[HSE] SiBi4Se7 (space group P-3m1), -1.5% biaxial strain in the (0001) plane: calculated electronic band gap = 0.83 eV
[r²SCAN] Sn4Ge3Si3 (space group Imm2), -4.5% biaxial strain in the (001) plane: density of electronic states g(E) within roughly 0.2 eV on either side of the Fermi level = 0.088 states/eV per atom, E_strained − E_unstrained = 41.56 meV per atom, mean in-plane stress (negative in compression) = -5.662 GPa
[GGA-PBEsol] Ta11Cr (space group Cmmm, no. 65), ε_biax = +0.8% in the (100) plane: cell volume per atom = 17.3 A^3/atom
[GGA-PBEsol] Hf2V3Rh (space group R-3m, no. 166), ε_biax = +1% in the (0001) plane: density of electronic states g(E) within roughly 0.2 eV on either side of the Fermi level = 0.678 states/eV per atom, E_strained − E_unstrained = 2.205 meV per atom, mean in-plane stress (negative in compression) = 2.193 GPa